Calculated properties

DFT-r2SCAN run on Pt2MnSi (Cmcm) finished: unscreened plasma energy of free electrons = 4.74 eV, least unscreened plasma energy over polarisations = 3.82 eV, sunlight absorbed by an opaque piece = 49 %, daylight through a 10 nm film = 25 %, mean interband ε2 from 800 to 2500 nm = 15
DFT-r2SCAN run on MgPd2Sb2 (Pmmn) finished: absorption of a small sphere in water (400 to 700 nm) = 22 μm²/μm³, absorption of a small sphere in water (700 to 1350 nm) = 4.9 μm²/μm³
DFT-r2SCAN run on SrIrIn4 (Pmma) finished: states at the Fermi level per eV per atom of its element (Sr 4d) = 0.20, states at the Fermi level per eV per atom of its element (Ir 5d) = 0.23, states at the Fermi level per eV per atom of its element (In 5s) = 0.028, states at the Fermi level per eV per atom of its element (In 5p) = 0.20
DFT-r2SCAN run on LaZnAl3 (I4mm) finished: nearest neighbours (Zn–Al) = 2.48 Å, nearest neighbours (La–Al) = 3.28 Å
DFT-r2SCAN run on Mg3Hf2TaN6 (C2/m) finished: mean Bader charge (Mg) = 1.73 e, mean Bader charge (Hf) = 2.31 e, mean Bader charge (Ta) = 2.36 e, mean Bader charge (N) = -2.03 e
DFT-r2SCAN run on Ru2GeSi (P4/mmm) finished: interband ε2 (3 eV) = 22, interband ε2 (5 eV) = 6.1
DFT-r2SCAN run on La11Fe4Ge6 (C2/m) finished: states at the Fermi level per eV per atom of its element (La 5d) = 0.44, states at the Fermi level per eV per atom of its element (La 4f) = 0.048, states at the Fermi level per eV per atom of its element (Fe 3d) = 0.46, states at the Fermi level per eV per atom of its element (Ge 4s) = 0.006, states at the Fermi level per eV per atom of its element (Ge 4p) = 0.15
DFT-r2SCAN run on TiTaMnFe (P4mm) finished: energy of formation = -0.14 eV/atom
DFT-r2SCAN run on Zr2V3W (R-3m) finished: mean Bader basin volume (Zr) = 15.8 Å³, mean Bader basin volume (V) = 15.3 Å³, mean Bader basin volume (W) = 25.1 Å³
DFT-r2SCAN run on Sc3MgRh2 (P4/mmm) finished: energy of formation = -0.73 eV/atom
DFT-r2SCAN run on Ni3Pt13 (Amm2) finished: net moment = 0.43 μB/atom
DFT-r2SCAN run on Ba2GaNpO6 (Fm-3m) finished: sizes of spin moments (with spin-orbit coupling, Np) = 1.67 μB, net spin moment (with spin-orbit coupling) = 1.88 μB per formula unit